[HSE06 on r2SCAN geometries] a-InGaZnO₄ model prepared by cooling at 3 K/ps, Zn atom (bonded to 5 O; 3.52 Å from the defect) at interstitial H (charge -1; as a hydroxyl; nearest metals Ga at 2.4 Å, Ga at 2.5 Å, Zn at 2.5 Å, Ga at 2.6 Å and In at 2.7 Å) (remark: such values missed their lab check; a learned potential made the glass; metals trap two of the electrons, and in HSE06 such forms are almost never as stable as charge +1; includes a lasting rearrangement of the glass; the sign means little, as η is near 1): nuclear quadrupole coupling constant C_Q of ⁶⁷Zn = 21.1 MHz